First-principles data

the gas-phase dissociation RhCp(CO)(SMe2)⁻ → RhCp(SMe2)⁻ + CO by ωB97M-V//ωB97X-D3(BJ) (remark: not checked against measurements; far from the other functionals) → 0 K dissociation energy 1.53 eV
second intermediate in the aqueous cleavage of the Si-Si bond of Si(OH)-Si under the dimer of a nine-atom cage cut from Si(100) and capped with H (a cluster model of silicon) by HF, 3 further explicit waters, etchant at 1 mol/L, associative path; at this point: with the bond broken and a new group on the center by ωB97M-V/SMD//B3LYP-D4 → central Si atomic charge (IAO) 1.15 e, IAO charge on the leaving Si -0.29 e, Si-F WBO (newly formed bond) 0.62
wurtzite ZnO, complex of a zinc vacancy and a fluorine-for-oxygen substitution, charge +1, spin 1, about Cs symmetry, nucleus: Zn with 4 O at 1.94 to 2.00 Å, 2.0 Å from the atom with the most spin, mean of 2 alike by HSE06 → ⁶⁷Zn quadrupolar coupling constant C$_Q$ 16.7 MHz, quadrupole asymmetry parameter 0.32, local spin population from Voronoi analysis 0.005 electrons, s-projected spin magnetization within the atom's PAW sphere -0.005 electrons, p-projected spin magnetization within the atom's PAW sphere -0.006 electrons, d-projected spin magnetization within the atom's PAW sphere 0.016 electrons
bare W(110), reaction MoCp2H2 → MoH(C5H5)2* + H* (MoCp2H2 = bis(cyclopentadienyl)dihydridomolybdenum) at a full inhibitor layer of butanethiol (bound by BuSH → C4H9* + S* + ½ H2; 2.7 per nm²), 1.48 nm² cell by optB88-vdW//r²SCAN+rVV10 (remark: not checked against measurements; a spectator ligand has slipped on or left its metal; the inhibitors move aside, over an unknown barrier) → ΔE$_{rxn}$ (separated reactants → adsorbed products) -0.83 eV
the aqueous cleavage of the Ga-As bond of Ga(OH)2(H2O)-AsH2 (a cluster model of GaAs) by HF2⁻, 3 further explicit waters, etchant at 1 mol/L, a path on which the metal first binds the new group by PBE0-D3(BJ)/SMD//B3LYP-D4 (remark: this method missed its lab check; includes the metal's uptake of water; the metal may hold too few waters) → G(reactant complex) − G(separated reactants) at 25 °C -9.2 kJ/mol, G(TS1) − G(separated reactants) for Ga–F formation at 25 °C 26.5 kJ/mol, Gibbs free energy at 25 °C of intermediate Int1 (after the metal binds a new ligand other than water, before bond cleavage) referenced to the infinitely separated reactants -18.3 kJ/mol, TS2 free energy referenced to the free reactants (H-transfer step, T = 25 °C) 38.0 kJ/mol, free energy of intermediate 2, with the bond unbroken and a new non-aqua ligand on the metal centre, relative to the isolated reactants at 25 °C 31.8 kJ/mol, ΔG of the product complex vs. separated reactants (25 °C) -19.0 kJ/mol
bare copper(111), butyltrihydroxysilane adsorbed, cell footprint 0.88 nm² by r²SCAN+rVV10 (remark: crowded by its periodic images) → molecular adsorption energy (negative if bound) -1.12 eV
amorphous Al$_2$O$_3$ with 7.2×10¹⁴ OH/cm², reaction MoCl5 → MoCl4* + Cl* at a full inhibitor layer of isopropanol (bound by iPrOH + OH* → C3H7O* + H2O; 3.6 per nm²), less one molecule per cell,, cell footprint 1.11 nm² by r²SCAN+rVV10 (remark: not checked against measurements; from a constrained structure, not a true saddle; one patch of a glass that a learned potential made; other bonds change too; the slab has a lower form) → transition-state level, with the zero of energy at the separated reactants -1.29 eV, ΔE$_{TS}$, inhibited minus uninhibited surface, each at its best site 0.47 eV
the gas-phase dissociative ionization e⁻ + Fe(C2Me2)(CO)3 → Fe(C2Me2)(CO)2⁺ + CO + 2 e⁻, C2Me2: 2-butyne by r²SCAN-D4//ωB97X-D3(BJ) (remark: not checked against measurements) → 0 K thermochemical threshold energy 8.95 eV
reaction Co(acac)* + O* → Co(CH3C(O)CHC(CH2)O)* + OH* on Co(0001), acac: acetylacetonate by rev-vdW-DF2 (remark: the barrier may be too low, as DFT didn't follow the whole path) → C–H distance in the transition state, breaking bond 1.55 Å, H–O distance in the transition state, forming bond 1.11 Å, absolute value of the transition-state imaginary frequency, frozen slab 623 cm^-1, net atomic Bader charges summed over the adsorbate in the transition state -1.39 e, ΔZPE‡ (forward) -0.11 eV
reaction H2* → 2 H* on Al/Sc-terminated Al3Sc(111) precovered with 13.8 N per nm², 1.16 nm² of surface per periodic cell by optB88-vdW//rev-vdW-DF2 (remark: the same calculation in rev-vdW-DF2 missed its lab check on clean surfaces' barriers; the surface itself rearranges; counts from the reactant's rearranged layer; the layer is metastable) → transition-state energy referenced to the vapour-phase reactant 0.72 eV
O vacancy near the amorphous HfO$_2$/amorphous InGaZn$_4$O$_7$ interface, 2.7 Å into the amorphous InGaZn4O7 from interface 1, total charge 0, reaction: the O vacancy + H2 → 2 H on its cations by RPBE + transition-state theory with a kT/h prefactor (remark: one path at one site in one model; may include a change elsewhere in the stack; not checked against measurements) → log10 of the ZPE-corrected reverse rate constant in s⁻¹ at 125 °C 4.5, log10 of the ZPE-corrected reverse rate constant in s⁻¹ at 400 °C 8.2
gaseous InMe(NH2)2⁺, doublet, cation of: diamido(methyl)indium by ωB97X-D3(BJ) (remark: a structure keeps a stray imaginary mode) → zero-point vibrational energy (ZPVE) 2.294 eV
a single Ru adatom on Nb(100) by transition-state theory on r²SCAN+rVV10 (remark: this method missed its lab check on barriers; the prefactor is assumed, and may be tenfold off) → rate per path of the adatom exchange mechanism with a surface-layer atom at 25 °C 1.2e-17 s⁻¹, rate per path of the adatom exchange mechanism with a surface-layer atom at 100 °C 9.9e-12 s⁻¹, rate per path of the adatom exchange mechanism with a surface-layer atom at 250 °C 5.7e-05 s⁻¹, rate per path of the adatom exchange mechanism with a surface-layer atom at 400 °C 0.32 s⁻¹
4H-SiC, interstitial ruthenium atom, 4H polytype, charge +2, atom: C with 4 Si at 1.90 to 2.00 Å and 1 Ru at 2.22 Å, 2.2 Å from the defect by HSE06 ΔSCF on r²SCAN geometries (remark: such values missed their lab check) → C 1s XPS chemical shift vs. the equivalent site in the defect-free crystal 1.57 eV, C 1s core-level binding energy shift relative to the average over C sites in the perfect crystal 1.59 eV
aqueous half-reaction [Cu(N2H4)(H2O)5]²⁺ + e⁻ ⇌ [Cu(N2H4)(H2O)2]⁺ + 3 H2O, ligand, in any protonation state: hydrazine by ωB97M-V/SMD//B3LYP-D4 with no outer waters and a literature proton hydration energy (remark: this method missed its lab check; the method's mean absolute error on like measurements is 0.49 V) → standard reduction potential vs. SHE 0.66 V
O vacancy close to the Si(001)/Si$_2$N$_2$O interface, 2.3 Å deep in the a-Si$_2$N$_2$O layer measured from interface 2, bonded to 2 Si by r²SCAN (remark: one site in one model; includes a wider rearrangement of the stack; the same calculation in HSE06 missed its lab check) → effective Hubbard correlation energy U of the defect at charge +1 -0.99 eV